DFT results

Ca4N2ClI (P-6m2, No. 187) (4 GPa) was studied in MACE-MPA-0+D3(BJ) (machine-learned potential) (remark: without LO-TO splitting), where its highest zone-center phonon frequency equals 458 cm⁻¹. Within PBEsol, Cu2CdGeSeTe3 (Cm, No. 8) (+1.5% (001) biaxial strain, out-of-plane dimension fixed) (remark: without LO-TO splitting) is found to have a highest zone-center phonon frequency of 222 cm⁻¹. Within MACE-MPA-0 (machine-learned potential), Li5Zn4 (P-3m1) (remark: without LO-TO splitting) is found to have a highest zone-center phonon frequency of 372 cm⁻¹. Within r2SCAN, CsMgZn3P3 (Pmm2, No. 25) (remark: without LO-TO splitting) is found to have a highest zone-center phonon frequency of 383 cm⁻¹. Ru2CuAl3 (Cmmm, No. 65) (2.5 GPa) was studied in r2SCAN (remark: without LO-TO splitting), where its highest zone-center phonon frequency equals 401 cm⁻¹. Within PBEsol, ZrTi2Ni3Si3 (P3m1, No. 156) ((0001) biaxial strain, ε = +3%) (remark: without LO-TO splitting) is found to have a highest zone-center phonon frequency of 358 cm⁻¹. Within PET-OMat-S (machine-learned potential), CaCuAl4Ge2 (R-3m, No. 166) (remark: without LO-TO splitting) is found to have a highest zone-center phonon frequency of 293 cm⁻¹. MgZr3 (I4/mmm, No. 139) ((001) biaxial strain, ε = +0.75%) was studied in HSE06 (remark: without LO-TO splitting), where its highest zone-center phonon frequency equals 259 cm⁻¹. Cd2HgZnS4 (R3m) (+1% uniaxial strain along [1-100]) was studied in r2SCAN (remark: without LO-TO splitting), where its highest zone-center phonon frequency equals 322 cm⁻¹. Within SevenNet-0 (machine-learned potential), CuGePS (R3m, No. 160) (remark: without LO-TO splitting) is found to have a highest zone-center phonon frequency of 321 cm⁻¹. SrOCl (C2/m, No. 12) was studied in r2SCAN+D3(BJ) (remark: doubtful: it relaxed to a cell whose proportions differ from the given one's by over 8%; without LO-TO splitting), where its highest zone-center phonon frequency equals 834 cm⁻¹. Within PBEsol, LaAgSi (I41md, No. 109) (same cell size and shape as LaZnSi) (remark: without LO-TO splitting) is found to have a highest zone-center phonon frequency of 345 cm⁻¹. CdZn4S2Te3 (R3m, No. 160) ((10-10) biaxial strain, ε = -1.6%) was studied in MACE-MPA-0+D3(BJ) (machine-learned potential) (remark: without LO-TO splitting), where its highest zone-center phonon frequency equals 307 cm⁻¹. Within PET-OMat-S (machine-learned potential), Y6In2GaP3 (C2/m, No. 12) ((010) biaxial strain, ε = -0.5%) (remark: without LO-TO splitting) is found to have a highest zone-center phonon frequency of 308 cm⁻¹. TlSnCl3 (R-3, No. 148) was studied in LDA (remark: without LO-TO splitting), where its highest zone-center phonon frequency equals 240 cm⁻¹. Within r2SCAN, InBr (Fm-3m, No. 225) (remark: without LO-TO splitting) is found to have a highest zone-center phonon frequency of 44 cm⁻¹.